orthorhombic scandium tantalate [Cmc2$_{1}$, #36] by DFT-PBE (remark: doubtful) => directionally averaged hole effective mass (harmonic mean) 1.481 mₑ
monoclinic MgZnSiO$_{4}$ [C2/m, #12], ε_[010] = -3%, uniaxial by DFT-PBE (remark: doubtful) => directionally averaged hole effective mass (harmonic mean) 2.941 mₑ
trigonal InScN$_{2}$ [P3m1, #156], ε_[1-100] = -1%, uniaxial by DFT-PBEsol (remark: doubtful) => directionally averaged hole effective mass (harmonic mean) 0.536 mₑ
cubic perovskite STO, ε_[001] = -1%, uniaxial by DFT (r2SCAN) (remark: doubtful) => directionally averaged hole effective mass (harmonic mean) 1.146 mₑ
trigonal In$_{3}$GaTe$_{2}$S$_{2}$ [P3m1, #156], -0.75% equibiaxial strain in (0001) by DFT (r2SCAN) => directionally averaged hole effective mass (harmonic mean) 0.386 mₑ
monoclinic WMoS$_{2}$Se$_{2}$ [Pm, #6], -1.5% equibiaxial strain in (001) by PBE+D3(BJ) => directionally averaged hole effective mass (harmonic mean) 0.922 mₑ, strain-induced change in total energy 7.104 meV/atom, ⟨σ$_{∥}$⟩ (tension positive) -4.044 GPa
BaPbHf2O6 [P4/mmm] by DFT-PBE (remark: doubtful) => directionally averaged hole effective mass (harmonic mean) 1.548 mₑ
wurtzite cadmium telluride [P6$_{3}$mc, #186], +1% equibiaxial strain in (0001) by revPBE => directionally averaged hole effective mass (harmonic mean) 0.158 mₑ, strain-induced change in total energy 1.418 meV/atom, ⟨σ$_{∥}$⟩ (tension positive) 0.608 GPa [expt.: unstrained CdTe (zincblende, F-43m): hole mass = 0.66 m_e (77 K)]
Re3S4Cl [P-1], +3% biaxial strain in the (001) plane by PBE+D3(BJ) => directionally averaged hole effective mass (harmonic mean) 0.893 mₑ, strain-induced change in total energy 13.77 meV/atom, ⟨σ$_{∥}$⟩ (tension positive) 3.414 GPa
trigonal Al$_{3}$P$_{2}$As [P3m1, #156], shear strain of +3.38% between the [11-20] and [1-100] directions by PBE+D3 => directionally averaged hole effective mass (harmonic mean) 0.325 mₑ
monoclinic Hg$_{3}$S$_{2}$Se [C2, #5] by PBE+D3 => directionally averaged hole effective mass (harmonic mean) 1.393 mₑ
cubic LaSnAlTiO$_{6}$ [F-43m, #216], ε_[111] = -1%, uniaxial by SCAN (remark: doubtful) => directionally averaged hole effective mass (harmonic mean) 0.930 mₑ
β-silicon nitride, shear strain of +3% between the [11-20] and [1-100] directions by GFN1-xTB (tight binding) => directionally averaged hole effective mass (harmonic mean) 1.703 mₑ, strain-induced change in total energy 2.575 meV/atom, stress in shear 2.434 GPa
cubic gallium phosphide, -1.2% equibiaxial strain in (001) by GLLB-SC => directionally averaged hole effective mass (harmonic mean) 0.236 mₑ [expt.: unstrained GaP (sphalerite, F-43m): hole mass = 0.67 m_e]
orthorhombic HfZr$_{2}$TiO$_{8}$ [C222, #21], -3% equibiaxial strain in (001) by DFT (LDA) (remark: doubtful) => directionally averaged hole effective mass (harmonic mean) 2.279 mₑ
orthorhombic Ga$_{2}$AsCl [Pmn2$_{1}$, #31], -1% equibiaxial strain in (001) by DFT-PBEsol => directionally averaged hole effective mass (harmonic mean) 0.801 mₑ, strain-induced change in total energy 0.793 meV/atom, ⟨σ$_{∥}$⟩ (tension positive) -0.397 GPa